Simulation summary

[r²SCAN] B2 NiGa in Pm-3m: square root of the per-axis mean-square displacement (MSD) of Ni at 298 K = 0.103 Å, square root of the per-axis mean-square displacement (MSD) of Ga at 298 K = 0.084 Å
[r²SCAN] barium zinc oxide (BaZnO₂) in Cmcm, at 600 K: frequency below which phonons contribute 50% of κL = 55 1/cm, frequency below which phonons contribute 90% of κL = 212 1/cm
[r²SCAN] Gd₃AlCrS₇ in P1, at 300 K: lattice contribution to the thermal conductivity = 1.2 W/mK, phonon thermal conductivity of the isotopically pure crystal = 1.2 W/mK, κ_lat (grain size 100 nm) = 0.91 W/mK, lattice thermal diffusivity (D_lat) = 0.68 mm²/s, constant-volume heat capacity = 1.78 MJ/(m³ K), anharmonic linewidth/frequency (heat-capacity-weighted, %) = 3.1
[r²SCAN+U and HSE06] double perovskite Sr₂NiTeO₆ in C2/m: high-frequency dielectric constant = 3.79, ionic contribution to the dielectric constant = 10.2, n = 1.95, birefringence = 0.013, sub-gap reflectivity R = 0.103, electronic contribution to the polarizability = 14.3 Å³ per formula unit
[r²SCAN+U] Ni2Si(P2O7)2 in C2/c: square root of the per-axis mean-square displacement (MSD) of Ni at 298 K = 0.078 Å, square root of the per-axis mean-square displacement (MSD) of Si at 298 K = 0.065 Å, square root of the per-axis mean-square displacement (MSD) of P at 298 K = 0.070 Å, square root of the per-axis mean-square displacement (MSD) of O at 298 K = 0.095 Å
[r²SCAN with spin–orbit coupling] CsTaB₂O₆ in Pmn2₁, conduction-band electrons: 600 K Seebeck coefficient when doped to 1e+18 carriers per cubic centimeter = -596 μV/K, 600 K Seebeck coefficient when doped to 1e+19 carriers per cubic centimeter = -400 μV/K, 600 K Seebeck coefficient when doped to 1e+20 carriers per cubic centimeter = -219 μV/K, 600 K Seebeck coefficient when doped to 1e+21 carriers per cubic centimeter = -79 μV/K
[PBEsol with spin–orbit coupling] ordered Ta₂W₀.₅Mo₀.₅ in P4/mmm: plasma frequency = 6.7 eV, root-mean-square Fermi velocity = 0.55 ×10⁶ m/s, DOS at EF summed over both spin channels = 0.97 per eV per atom, electron–phonon coupling constant λ = 0.54, electron-phonon coupling parameter for transport = 0.48, λtr-weighted median phonon energy = 17 meV
[r²SCAN] baddeleyite (zirconium oxide), at 600 K: median free path of the heat carriers = 9.5 nm, median phonon group velocity (heat-carrying modes) = 3.6 km/s, median heat-carrier lifetime = 2.5 ps